Calculated properties

Calculations on an O atom (bonded to 3 In and 1 Zn; to 2 In and 1 Zn without the defect; 3.57 Å from the defect) at interstitial H (charge -1; as a hydroxyl; nearest metals In at 2.6 Å, Zn at 2.7 Å, In at 2.7 Å, In at 2.7 Å and Zn at 2.8 Å) in amorphous oxide of In and Zn in the atomic ratio 2:1 with r2SCAN meta-GGA (remark: such values missed their lab check; a learned potential made the glass; it may ionize in a larger cell; metals trap two of the electrons, and in HSE06 such forms are almost never as stable as charge +1) yield a ¹⁷O C_Q of -2.06 MHz and a η (EFG) of 0.76.

With harmonic transition-state theory on r²SCAN+rVV10//rev-vdW-DF2, we obtain for the surface reaction SiHN(C(CH3)(NCH3))(CH3)(ads) → Me-amd(ads) + SiH(ads) on CoSi2(111) (Si termination) (Me-amd: N,N'-dimethylacetamidinate) (remark: the same calculation in rev-vdW-DF2 missed its lab check on barriers) a log10 k_fwd (s⁻¹) at 200 °C of 1.6, a log10 k_fwd (s⁻¹) at 300 °C of 3.6, a log10 k_fwd (s⁻¹) at 400 °C of 5.0 and a log10 of the reverse rate coefficient in s⁻¹ per surface site at 300 °C, for unit coverages of the reacting species of 1.4.